Simulation summary

optB86b-vdW run on Ga4AlP2As3 (R3m) (remark: doubtful: it includes the strain energy of another functional's geometry) finished: heat of formation = -0.39 eV atom⁻¹
RS-DDH run on RbKCaH4 (I4mm) finished: calculated VBM–CBM gap = 5.99 eV
rVV10 run on Ti3S4Se2 (P3m1), with the lattice vectors of Ge3S4Se2 finished: lowest ω_opt(Γ) (< 0 if imaginary) = 22.76 1/cm
r2SCAN run on rhombohedral Ni3C, biaxially strained by +2% in the (10-10) plane finished: V/N = 9.7 Å³ per atom
r2SCAN run on AlLiCs2Cl6 (Fm-3m), pressurized to 1 GPa finished: calculated VBM–CBM gap = 4.75 eV
r2SCAN run on MgCdZn2Te3S (Cm) finished: static εr = 9.7
BEEF-vdW run on In2Ga2AlN5 (R3m) finished: calculated direct band gap = 0.430 eV
HSE12 run on Pb4Si3C (P3m1) finished: V/N = 26.5 Å³ per atom
PBEsol run on Ag3Sb (Pmmn), biaxially strained by +0.75% in the (010) plane finished: lowest ω_opt(Γ) (< 0 if imaginary) = 50.71 1/cm
PBEsol run on SrS3 (P-421m) finished: V/N = 21.3 Å³ per atom
PBEsol run on Cu6Ir2HgMg3 (R3m) finished: near-Fermi-level density of states (DOS, window half-width ≈ 0.4 eV) = 0.433 states/eV per atom, Voigt–Reuss–Hill shear modulus = 51.93 GPa, Young's modulus E in the Hill approximation = 138.4 GPa, highest Gamma-point phonon wavenumber of the calculated cell = 323.6 1/cm, Mg2IrCu3–Hg2IrCu3 mixing energy (R-3m endmembers as reference) = -22.71 meV/atom, ν (Hill average) = 0.333
PET-OMAD-S (machine-learned potential) run on TiAg2Al (Fm-3m) finished: V/N = 16.1 Å³ per atom
WC run on Zn2LaSi2 (P4/mmm) finished: V/N = 18.4 Å³ per atom
GLLB-SC run on arsenopyrite-type FeAsTe, under uniaxial strain of -1% in the [010] direction finished: calculated VBM–CBM gap = 1.35 eV
r2SCAN run on MgHgBeTe3 (Imm2) finished: calculated VBM–CBM gap = 1.44 eV
mTASK run on Cs2K3NaH4F2 (C2), +1% biaxial strain in the (001) plane finished: calculated VBM–CBM gap = 7.34 eV
PET-OMAD-S (machine-learned potential) run on TiNb3CN3 (P4mm) finished: incompressibility = 278 GPa
HISS run on ZnCoZr (Cmcm), under uniaxial strain of -1.6% in the [001] direction finished: V/N = 14.9 Å³ per atom
r2SCAN run on NbTa3 (Cmcm) finished: near-Fermi-level density of states (DOS, window half-width ≈ 0.2 eV) = 1.250 states/eV per atom
r²SCAN+D3(BJ) run on GaAuPd4P (P4/mmm) finished: V/N = 15.0 Å³ per atom
PET-MAD-S 1.6+D3(BJ) (machine-learned potential) run on AlB2N3 (Imm2), biaxially strained by -1% in the (010) plane finished: strain energy Es = 3.195 meV/atom, mean biaxial stress (tension positive) = -7.363 GPa
AM05 run on Ag2MgBaSi (I-4m2), with the lattice vectors of BaMgAg2Al finished: calculated VBM–CBM gap = 0.00 eV
optB88-vdW run on NbPSe (Immm) finished: near-Fermi-level density of states (DOS, window half-width ≈ 0.2 eV) = 0.505 states/eV per atom
PET-OMat-S (machine-learned potential) run on In4AlP5 (I-4m2) finished: lowest ω_opt(Γ) (< 0 if imaginary) = 54.65 1/cm, Tr(κL)/3 at 300 K = 30.18 W m⁻¹ K⁻¹, lattice thermal conductivity perpendicular to the c axis at 300 K = 34.76 W m⁻¹ K⁻¹, orientation-averaged phonon thermal conductivity at 300 K for isotopically pure material = 30.28 W m⁻¹ K⁻¹